DFT results

compound  space group  theory  reflectance at 450 nm [%]  reflectance at 550 nm [%]  reflectance at 633 nm [%]  reflectance at 650 nm [%]
Ti₄CN  P2/m  r2SCAN meta-GGA  41  45  47  47
Ca₄TlPbN₂  Amm2  r2SCAN meta-GGA  39  48  53  54